First-principles data

Q: What does DD-PBE0 on HSE06 geometries give for interstitial F next to interstitial F in InGaZnO4 (P2/m) (Ga and Zn ordered in rows, charge -1, spin 1/2, about Cs symmetry, nucleus: O with 2 Zn at 1.91 to 2.04 Å and 2 Ga at 1.93 to 2.05 Å, 2.44 Å from the atom with the most spin, mean of 2 alike) (remark: this charge is never the stable one)?
A: The isotropic ¹⁷O hyperfine coupling a is -10.5 MHz, the axial ¹⁷O hyperfine coupling b (A∥ = a + 2b) is -9.06 MHz, the quadrupole coupling eQVzz/h of ¹⁷O is -1.78 MHz and the net spin on the atom (in its Voronoi cell) is 0.047 electrons.

Task: estimate the rev-vdW-DF2//r2SCAN+rVV10 result for an inhibitor layer of butylamine (bound by BuNH2 → C4H10N* + ½ H2) on clean (110) facet of Mo (1.54 nm² supercell) (remark: r2SCAN+rVV10 missed its lab check on layers' densities and losses).
Answer: reaction energy per added molecule (from 0 to 0.7 per nm²) -1.66 eV, reaction energy per added molecule (from 0.7 to 1.3 per nm²) -1.58 eV, reaction energy per added molecule (from 1.3 to 2 per nm²) -1.55 eV, reaction energy per added molecule (from 2 to 2.6 per nm²) -1.57 eV, reaction energy per added molecule (from 2.6 to 3.3 per nm²) -1.50 eV and reaction energy per added molecule (from 3.3 to 3.9 per nm²) -1.70 eV

Task: estimate the rev-vdW-DF2//r2SCAN+rVV10 result for the reaction NH3(g) → NH2* + H* (dissociative adsorption; NH2 goes to the Ga atom and H to the N atom) at two bonded surface atoms (bare Ga and bare N) on clean GaN:Sc (10-10) (one Sc on the closest like outermost-layer site not bonded to the site of interest) (1.32 nm² surface cell) (remark: r2SCAN+rVV10 missed its lab check on barriers).
Answer: transition-state energy (relative to the separated reactants) -0.55 eV and reverse barrier 2.07 eV

Task: estimate the r²SCAN result for (110) cleavage with Sn replacing Cu atoms at the fracture plane in Cu (Fm-3m) (2.77 Sn atoms/nm² (1 per 4 primitive surface cells), charge-neutral supercell, cleaved between atomic layers 1.26 Å apart).
Answer: rigid separation energy (rigidly separated, far apart) 3.166 J/m²

Q: What does optB88-vdW//rev-vdW-DF2 give for the reaction Si2H6* → 2 SiH3* on Si-terminated tetragonal MoSi2(112) precovered with 7.3 O per nm² (surface cell area 1.24 nm²) (remark: not checked against measurements; the surface itself rearranges; the layer rearranges into a lower form than its reference; the layer has a lower arrangement that the search missed; may include a further rebuilding of the surface)?
A: The reaction energy (each species adsorbed separately) is -1.66 eV.

Q: What does PBEsol give for monoclinic (P21/c) ZrO2 with Al on 6.25% of the cation sites and V on 6.25% of the cation sites (stress-free, one quasi-random Zr28Al2V2O64 cell)?
A: The mean static permittivity (at fixed strain) is 22.9, the lowest principal static permittivity (at fixed strain) is 17.5, the middle principal static permittivity (at fixed strain) is 25.1 and the highest principal static permittivity (at fixed strain) is 26.1.

Task: estimate the r2SCAN on r2SCAN+rVV10 geometries result for a surface O atom (bonded to Si, and to Si of the adsorbate; 0.4 Å below the adsorbate-free surface's top heavy atom) beside reacted SiH4 (split into SiH3 (on O) and H (on Si)) on dried amorphous SiO2, with strained, exposed Si and 1.4 free OH per nm² (coverage 0.69 per nm²) (remark: one small patch, and a learned potential made the glass; the surface is metastable, as it has a lower form; other products may be lower).
Answer: Bader charge of O (ground state) -1.63 e and Bader charge of O (with the core hole, counting its charge) -0.93 e

Task: estimate the rev-vdW-DF2//r2SCAN+rVV10 result for the reaction Hf(NMe2)4 → Hf(NMe2)3* + NMe2* (dissociative adsorption) on uncovered β-Si3N4(0001) (1.50 nm² surface cell) (remark: r2SCAN+rVV10 missed its lab check on barriers; a higher saddle may lie on the way; the saddle may be that of another motion).
Answer: activation barrier (from the adsorbed state) 0.78 eV and transition-state energy (relative to the separated reactants) -4.83 eV

Q: What does r2SCAN-D4//ωB97X-D3(BJ) give for the electron-attachment-induced fragmentation of vapor-phase AsOBr into AsO⁻ and neutral Br (remark: not checked against measurements)?
A: The thermochemical threshold energy at 0 K is 1.54 eV.

Q: What does r2SCAN+rVV10 give for a Pbcn-phase Hf0.5Zr0.5O2 supercell with substitutional doping of 3.12 Ga per 100 cations and 1.56 F per 100 anions (fully relaxed, single Zr16Hf15GaO63F SQS)?
A: The mean Bader charge of Ga is 2.05 e, the mean Bader charge of Hf is 2.74 e, the mean Bader charge of Zr is 2.70 e, the mean Bader charge of O is -1.36 e and the mean Bader charge of F is -0.81 e.

Q: What does rev-vdW-DF2//r2SCAN+rVV10 give for the reaction Ru(C6H6)(chd) → C12H13Ru* + H* (by C-H scission; Ru(C6H6)(chd) = (benzene)(1,3-cyclohexadiene)ruthenium) at a full inhibitor layer of acetylacetone (enol) (bound by Hacac → C5H7O2* + ½ H2; 2.5 per nm²) on clean (0001) facet of Ru (1.57 nm² supercell) (remark: not checked against measurements; the inhibitors move aside, over an unknown barrier)?
A: The reaction energy (from the separated reactants to the adsorbed products) is 0.30 eV.

Q: What does rev-vdW-DF2//r2SCAN+rVV10 give for the reaction O-H* + SiMe2Cl2 → O-SiMe2Cl* + HCl (SiMe2Cl2 = dichlorodimethylsilane) on amorphous Al2O3 with 7.2×10¹⁴ OH/cm² (1.11 nm² supercell) (remark: r2SCAN+rVV10 missed its lab check on barriers; one patch of a glass that a learned potential made; the slab has a lower form)?
A: The activation barrier (from the adsorbed state) is 0.03 eV and the transition-state energy (relative to the separated reactants) is -0.77 eV.

Q: What does rev-vdW-DF2 give for atomic Cl adsorbed on Si-terminated CoSi2(111) precovered with 16.1 Si per nm² (surface cell area 1.12 nm²) (remark: this method missed its lab check on clean surfaces)?
A: The adsorption energy (negative if bound) is -3.54 eV and the change in adsorption energy from the clean surface (positive if weaker) is -0.32 eV.

Task: estimate the HSE06 result for a Co interstitial (Co_i) in B20 RuSi (remark: an unsure finite-size correction; a lower state may be missing; spin-orbit coupling matters here, and is left out; a charge may not be stable; less sure for a partly filled d or f shell; this method missed its lab check).
Answer: transition level above valence band (+1/0) 0.39 eV, transition level below conduction band (+1/0) 0.36 eV, transition level above valence band (0/-2) 0.55 eV and transition level below conduction band (0/-2) 0.20 eV

Q: What does optB88-vdW//rev-vdW-DF2 give for CH3CC adsorbed on CoSi(100) exposing both Co and Si atoms (remark: the same calculation in rev-vdW-DF2 missed its lab check)?
A: The formation energy (against CH4(g) and H2(g)) is 3.48 eV.

Q: What does transition-state theory on optB88-vdW//r2SCAN+rVV10 give for the reaction Hf(NMe2)4 → HfC8H24N4(H)* (in which the surface's O-H bond parts, with what it took from the surface in brackets; Hf(NMe2)4 = tetrakis(dimethylamido)hafnium) on amorphous HfO2 with 6.7×10¹⁴ OH/cm² (1.19 nm² supercell, gas pressure 10 Pa) (remark: r2SCAN+rVV10 missed its lab check on sticking probabilities; from a constrained structure, not a true saddle; includes a rearrangement of the surface; one patch of a glass that a learned potential made; with estimated vibrations)?
A: The log10 of the rate constant of the reaction from the adsorbed state in s⁻¹ (250 °C) is 12.7.

Q: What does PBE0-D3(BJ) give for the gas-phase reaction SiH2(NHtBu)2 + H2O → SiH(NHtBu)2(OH) + H2 (remark: not checked against measurements; the barrier from the reactants' complex may be much higher)?
A: The activation enthalpy at 298 K (one step, from separated reactants) is 111.3 kJ/mol and the activation entropy at 298 K and 1 bar (one step, from separated reactants) is -160 J/(mol K).

Task: estimate the RPBE//rev-vdW-DF2 result for the reaction Ti(CH3CH(CH2)CH3)Br3* → Ti(CH3C(CH2)CH3)Br3* + H* on Al-terminated γ-TiAl(110) (remark: this method puts whole depositions too far uphill).
Answer: reaction energy (each species adsorbed separately) 0.44 eV

Q: What does ωB97M(2)//PBE0-D3(BJ) give for the gas-phase reaction Co(MeCp)(cod) → Co(MeCp) + cod (cod: 1,5-cyclooctadiene) (remark: not checked against measurements; far from the other functionals)?
A: The bond dissociation enthalpy at 298 K is 454.2 kJ/mol.

Task: estimate the rev-vdW-DF2 result for an adlayer of atomic Cl on Mo/N-terminated β-Mo2N(001) (1.08 nm² cell).
Answer: work function (6.5 per nm²) 5.40 eV, mean Bader charge per adsorbate (6.5 per nm²) -0.54 e, work function (7.4 per nm²) 5.62 eV, mean Bader charge per adsorbate (7.4 per nm²) -0.51 e, work function (9.3 per nm²) 6.09 eV and mean Bader charge per adsorbate (9.3 per nm²) -0.45 e

Task: estimate the optB88-vdW//r2SCAN+rVV10 result for the reaction O-[C6H11]* + Ru(EtCp)2 → O-Ru(EtCp)* + [C6H11]EtCp (Ru(EtCp)2 = bis(ethylcyclopentadienyl)ruthenium) at a full inhibitor layer of 3-hexyne (bound by hexyne + H* → C6H11*; 2.7 per nm²) on amorphous TiO2 with 4.1 OH per nm² (1.46 nm² cell) (remark: not checked against measurements; a higher saddle may lie on the way; an unconfirmed saddle; one patch of a glass that a learned potential made).
Answer: transition-state energy (relative to the separated reactants) 2.03 eV and activation barrier (from the adsorbed state) 2.94 eV

Task: estimate the PBEsol result for Pt incorporated on the Al sublattice (PtAl) in wurtzite AlN (neutral defect with 3 unpaired electrons).
Answer: distance from Pt to N (the 4 nearest N) 2.09 Å and stretching force constant between Pt and N (the 4 nearest N) 6.9 eV/Å²

Task: estimate the r²SCAN result for a pair made of a C vacancy defect and F incorporated on the C sublattice (VC–FC) in 4H-SiC (4H polytype, charge +1, on the C site with 4 Si at 1.89 Å and the C site with 4 Si at 1.88 to 1.90 Å, atom: F with 1 Si at 1.64 Å, part of the defect).
Answer: Bader charge of F (ground state) -0.96 e

Q: What does ωB97M-V//ωB97X-D3(BJ) give for gaseous RhH(CO)2 (name: dicarbonylhydridorhodium)?
A: The Rh 4d share of the orbital emptied by vertical ionization is 79 %, the Rh 5s share of the orbital emptied by vertical ionization is 14 % and the root-mean-square radius of the orbital emptied by vertical ionization is 1.2 Å.

Task: estimate the rev-vdW-DF2//r2SCAN+rVV10 result for the etch step (*Si)SiF3 + H2O(g) → *SiH + SiF3(OH)(g) (H2O breaking the last Si-Si back bond; once the site has reacted with 2 HF) on Si(110), with one H on each top Si atom (1.25 nm² cell) (remark: r2SCAN+rVV10 missed its lab check on barriers; may include the relief of strain in an etched pit).
Answer: reverse barrier (from the adsorbed products) 3.35 eV

Task: estimate the ωB97X-D3(BJ) result for the transition state of the gas-phase oxidative addition Ir(acac)(cod) + NH3 → IrH(acac)(NH2)(cod) (singlet path; acac: acetylacetonate, cod: 1,5-cyclooctadiene).
Answer: magnitude of the imaginary frequency 1201 cm-1 and total Hirshfeld charge on the first reactant's atoms 0.05 e

Q: What does r2SCAN+rVV10 give for Cd-doped layered hexagonal ZnO (16.7% of cation sites, layers held flat) (fully relaxed, single Zn40Cd8O48 SQS) (remark: not checked against measurements)?
A: The energy relative to the wurtzite phase is 102.0 meV per formula unit.

Q: What does r²SCAN give for an O atom (neighbours Ga at 1.82 Å (which has 3 O), Zn at 1.88 Å (4 O), Zn at 1.93 Å (4 O); 3.35 Å from the defect) at an O vacancy (charge +1; the missing O was bonded to 2 Ga and 1 Zn; nearest metals Ga at 1.8 Å, Zn at 2.1 Å, Ga at 2.6 Å, Zn at 3.2 Å and Ga at 3.5 Å) in a-Ga-Zn-O (cation ratio Ga:Zn = 1:1) (remark: a learned potential made the glass; this form is never the stable one in HSE06)?
A: The net s spin on the atom (in its PAW sphere) is 0.006 electrons and the net p spin on the atom (in its PAW sphere) is 0.058 electrons.

Task: estimate the PBE0-D3(BJ) result for the gas-phase reaction Te(NMe2)2 + H2O → Te(NMe2)(OH) + HNMe2 (remark: not checked against measurements; the barrier from the reactants' complex may be much higher).
Answer: activation enthalpy at 298 K (one step, from separated reactants) 26.4 kJ/mol and activation entropy at 298 K and 1 bar (one step, from separated reactants) -149 J/(mol K)

Q: What does B2GP-PLYP-D3(BJ)//ωB97X-D3(BJ) give for the gas-phase dissociative electron attachment e⁻ + ZrH2F2 → ZrHF2 + H⁻ (remark: not checked against measurements)?
A: The thermochemical threshold energy at 0 K is 2.55 eV.

Q: What does HISS give for a Si dangling bond (backed by two Si and one O) with added OH near the interface of La-doped HfO2/SiO2 on Si(001) (0.4 Å deep in Si, interface 4, bottom Si(001)/SiO2 interface) (remark: one site in one model; the site was built around H, so may be tight; a lower structure may be missing; not checked against measurements)?
A: The binding energy (positive if bound) relative to a free OH radical (charge 0 before and after) is 5.25 eV, the binding energy (positive if bound) relative to a free OH radical (Fermi level at the VBM of Si) is 4.87 eV, the binding energy (positive if bound) relative to a free OH radical (Fermi level at mid-gap of Si) is 5.25 eV and the binding energy (positive if bound) relative to a free OH radical (Fermi level at the CBM of Si) is 5.25 eV.

Q: What does scalar-relativistic MP2 give for a free pair of neutral phosphorus and xenon atoms (lowest state found, E(AB) − E(A) − E(B)) (remark: not checked against measurements)?
A: The interaction energy (0.45 Å apart) is 1985.0 eV, the interaction energy (0.5 Å apart) is 1490.9 eV, the interaction energy (0.6 Å apart) is 894.2 eV, the interaction energy (0.7 Å apart) is 544.3 eV, the interaction energy (0.8 Å apart) is 343.8 eV and the interaction energy (0.9 Å apart) is 228.7 eV.